Crystal, Symmetry, Theory, Result, lab value
O8Se2SrTl2, "R-3m, rhombohedral", DFT (r2SCAN), electronic contribution to the dielectric constant 3.51; lowest zone-center optical phonon frequency -59 cm-1; wavenumber of the highest vibrational mode at the Brillouin zone center with TO–LO splitting 918 cm-1, -
AlNaO4Si, "I-4, tetragonal", DFT (PBEsol), electronic contribution to the dielectric constant 2.44; lowest zone-center optical phonon frequency 120 cm-1; wavenumber of the highest vibrational mode at the Brillouin zone center with TO–LO splitting 1058 cm-1; 1/ε∞ − 1/ε_0 0.240, -
AlO8RhV2, "Cm, monoclinic", DFT (r2SCAN), electronic contribution to the dielectric constant 7.58; lowest zone-center optical phonon frequency 90 cm-1; lowest polar transverse optical phonon frequency ωTO 114 cm-1; Δn(0) 5.18, -
Ca3O6W, "R3, rhombohedral", DFT (r2SCAN), electronic contribution to the dielectric constant 3.88; lowest zone-center optical phonon frequency 156 cm-1; wavenumber of the highest vibrational mode at the Brillouin zone center with TO–LO splitting 808 cm-1; mean polar phonon frequency 266 cm-1, -
LiNdO6Ti2, "Pmc2_1, orthorhombic", DFT (r2SCAN), electronic contribution to the dielectric constant 5.16; lowest zone-center optical phonon frequency 124 cm-1; wavenumber of the highest vibrational mode at the Brillouin zone center with TO–LO splitting 872 cm-1; mean polar phonon frequency 216 cm-1, -
O2SSc2, "P6_3/mmc, hexagonal", DFT (r2SCAN), electronic contribution to the dielectric constant 5.81; lowest zone-center optical phonon frequency 99 cm-1; wavenumber of the highest vibrational mode at the Brillouin zone center with TO–LO splitting 624 cm-1, -
AuCs3O, "P6_3/mmc, hexagonal", DFT (r2SCAN), electronic contribution to the dielectric constant 4.24; lowest zone-center optical phonon frequency 19 cm-1; wavenumber of the highest vibrational mode at the Brillouin zone center with TO–LO splitting 324 cm-1; mean polar phonon frequency 32 cm-1, -
LaN2OTa, "Cc, monoclinic", DFT (r2SCAN), electronic contribution to the dielectric constant 8.83; lowest optical phonon frequency 74 cm-1; wavenumber of the highest vibrational mode at the Brillouin zone center with TO–LO splitting 970 cm-1; refractive index for light polarised along the slowest principal axis 3.18; largest principal Born effective charge of Ta 9.42 e, -
O8Sr3Ta2, "Pm, monoclinic", DFT (r2SCAN), electronic contribution to the dielectric constant 3.70; lowest zone-center optical phonon frequency 43 cm-1; wavenumber of the highest vibrational mode at the Brillouin zone center with TO–LO splitting 851 cm-1; mean polar phonon frequency 80 cm-1, -
cinnabar HgTe, -, DFT (r2SCAN), electronic contribution to the dielectric constant 13.71, "HgTe (phase not stated): electronic permittivity = 15.2 (77 K, reflectance)"
MgHfF6, R-3, DFT (r2SCAN), electronic contribution to the dielectric constant 1.97; lowest zone-center optical phonon frequency 57 cm-1; wavenumber of the highest vibrational mode at the Brillouin zone center with TO–LO splitting 659 cm-1, -
Be2O4Ti, "P2_12_12, orthorhombic", DFT (r2SCAN), electronic contribution to the dielectric constant 4.51; lowest zone-center optical phonon frequency 175 cm-1; wavenumber of the highest vibrational mode at the Brillouin zone center with TO–LO splitting 1061 cm-1, -
Nb2O5, "P2, monoclinic", hybrid DFT (HSE06), electronic contribution to the dielectric constant 4.93; lowest zone-center optical phonon frequency 66 cm-1; wavenumber of the highest vibrational mode at the Brillouin zone center with TO–LO splitting 1014 cm-1, -
K3NaNi2Se4, Pmm2, DFT (r2SCAN), electronic contribution to the dielectric constant 6.03, -
KMgP, P4/nmm, DFT (r2SCAN), electronic contribution to the dielectric constant 5.34; lowest zone-center optical phonon frequency 108 cm-1; wavenumber of the highest vibrational mode at the Brillouin zone center with TO–LO splitting 365 cm-1; lowest polar transverse optical phonon frequency ωTO 115 cm-1; Δn(0) 0.45, -
alpha-BLi3N2, -, DFT (r2SCAN), electronic contribution to the dielectric constant 3.64; lowest zone-center optical phonon frequency 98 cm-1; wavenumber of the highest vibrational mode at the Brillouin zone center with TO–LO splitting 1797 cm-1; lowest polar transverse optical phonon frequency ωTO 138 cm-1; Δn(0) 2.23, -
Ag3CsS4Ti, "P-43m, cubic", DFT (r2SCAN), electronic contribution to the dielectric constant 4.73, -
CsPPbSe4, "Pnma, orthorhombic", DFT (r2SCAN), electronic contribution to the dielectric constant 5.90, -
F5HfK, "Pnma, orthorhombic", DFT (r2SCAN), electronic contribution to the dielectric constant 2.05; lowest zone-center optical phonon frequency 18 cm-1; wavenumber of the highest vibrational mode at the Brillouin zone center with TO–LO splitting 608 cm-1, -
Be2B3P7O24, C222, DFT (r2SCAN), electronic contribution to the dielectric constant 2.15, -
ZnBr3Cl, Pmma, DFT (r2SCAN), electronic contribution to the dielectric constant 3.79, -
BCsF4, "F-43m, cubic", DFT (r2SCAN), electronic contribution to the dielectric constant 1.83; lowest optical phonon frequency 52 cm-1; wavenumber of the highest vibrational mode at the Brillouin zone center with TO–LO splitting 1126 cm-1; negative-permittivity bandwidth in the 770–1250 cm⁻¹ range 67 cm-1, -
Cs2CaGeF6, Fm-3m, hybrid DFT (HSE06), electronic contribution to the dielectric constant 2.48; lowest zone-center optical phonon frequency 68 cm-1; wavenumber of the highest vibrational mode at the Brillouin zone center with TO–LO splitting 423 cm-1, -
F3Rb, "R-3m, rhombohedral", DFT (r2SCAN), electronic contribution to the dielectric constant 2.59, -
BaBeGeO4, I-4, DFT (r2SCAN), electronic contribution to the dielectric constant 2.98; lowest zone-center optical phonon frequency 91 cm-1; wavenumber of the highest vibrational mode at the Brillouin zone center with TO–LO splitting 911 cm-1; mean polar phonon frequency 133 cm-1, -
CNNaS, "R3m, rhombohedral", hybrid DFT (HSE06), electronic contribution to the dielectric constant 2.52; lowest zone-center optical phonon frequency 66 cm-1; wavenumber of the highest vibrational mode at the Brillouin zone center with TO–LO splitting 2182 cm-1, -
Cl4Na2Pt, "P4/m, tetragonal", DFT (r2SCAN), electronic contribution to the dielectric constant 2.91; lowest optical phonon frequency 33 cm-1; wavenumber of the highest vibrational mode at the Brillouin zone center with TO–LO splitting 330 cm-1; frequency of Na vibrating in phase with its periodic images 125 cm-1, -
AsBiSe3, "R3m, rhombohedral", DFT (r2SCAN), electronic contribution to the dielectric constant 21.13, -
Al2KNaSe4, "P4/mcc, tetragonal", DFT (r2SCAN), electronic contribution to the dielectric constant 4.79, -
ZrGe2O6, C2, DFT (r2SCAN), electronic contribution to the dielectric constant 2.90; lowest optical phonon frequency 79 cm-1; wavenumber of the highest vibrational mode at the Brillouin zone center with TO–LO splitting 973 cm-1; negative-permittivity bandwidth in the 770–1250 cm⁻¹ range 78 cm-1, -
Na3PS4, "Pmn2_1, orthorhombic", DFT (r2SCAN), electronic contribution to the dielectric constant 3.18, -
Cl3GaMg, "R3c, rhombohedral", DFT (r2SCAN), electronic contribution to the dielectric constant 3.66, -